Computed values

compound & symmetry & method & remark & mixing enthalpy (reference states: W and Ti, both in space group Im-3m) [meV atom⁻¹] \\
\hline
TiW & Pm-3m, no. 221 & PBEsol & doubtful & 23.14 \\